DFT results

GGA-PBEsol predicts that LiAt (space group F-43m) has a theoretical bandgap of 3.10 eV.